First-principles data

Within GGA-PBEsol, the band of the rock of CH3 bonded to two Al (the lower in wavenumber of 2 such; one mode per cell) at the reacting site after the step O-SiMe3* + Al2Me6 → O-Al2Me5* + SiMe4 (earlier: SiMe3(NMe2) binds at O-H and loses NMe2 as HNMe2) on α-cristobalite SiO2(101) with a single-silanol density of 4.9 nm⁻² (lateral cell size 1.6 nm²) (remark: such values missed their lab check in r2SCAN+rVV10; the product may have lower forms) is found to have a harmonic vibrational frequency of 805 1/cm.

the reaction BH* → B* + H* on Ir(211) precovered with 14.6 F per nm² (1.09 nm² cell) was studied in harmonic transition-state theory on RPBE//rev-vdW-DF2 (remark: the layer rearranges into a higher form than its reference, and a lower one may exist; the layer has a lower arrangement that the search missed; the layer rearranges into a lower form than its reference), where its log10 k_f(200 °C) in s⁻¹ equals 8.2, its log10 k_f(300 °C) in s⁻¹ equals 9.1 and its log10 k_f(400 °C) in s⁻¹ equals 9.7.

Within r²SCAN on HSE06 geometries, the Cl(O)–Ge(Zr) pair in monoclinic ZrO2 (P21/c, #14) (charge 0, spin 1/2, on the O site with 3 Zr at a mean 2.09 Å, about C1 symmetry, nucleus: Ge with 4 O at 1.82 to 2.16 Å and 1 Cl at 2.43 Å, part of the defect and with the most spin) (remark: this charge is never the stable one; the sign means little, as η is near 1) is found to have a C_Q(⁷³Ge) of -31.0 MHz.

Within r²SCAN with semicore states, an O atom (bonded to 3 Ga at 1.85 to 1.89 Å) (the higher in coupling of 2 such) in amorphous Ga-Zn-O with Ga:Zn = 5:1 (no defects, quench #7) (remark: such values missed their lab check; a learned potential made the glass) is found to have an oxygen-17 quadrupolar coupling C_Q of 5.69 MHz.